DFT results

Ti(CH₃)Cl₃(ads) → Ti(CH₂)Cl₃(ads) + H(ads) on Si-terminated C54-TiSi₂(111), H-precovered at 17.6 nm⁻², surface cell area 1.36 nm² by harmonic transition-state theory on RPBE//rev-vdW-DF2 (remark: the layer has a lower arrangement that the search missed; the surface itself rearranges; the layer rearranges into a higher form than its reference, and a lower one may exist; the search may have missed a lower arrangement of the layer; may include a further rebuilding of the surface; may be too fast, as any rise to the separated fragments isn't counted) => log10 of the reaction probability per collision from the gas (300 °C, if the layer doesn't block it) -30.8
reaction Rh(EtCp)(CO)2* → Rh(cyclo[C(CHCH3)CHCHCHCH])(CO)2* + H* on Rh(111) precovered with 7.6 CO per nm², surface cell area 1.57 nm² by harmonic transition-state theory on r²SCAN+rVV10//rev-vdW-DF2 (remark: the same calculation in rev-vdW-DF2 missed its lab check on clean surfaces' barriers; any barrier to entering the layer is left out; the slab's lower magnetic state isn't used; may be too fast, as any rise to the separated fragments isn't counted) => log10 of the reaction probability per collision from the gas (300 °C, if the layer doesn't block it) 0.0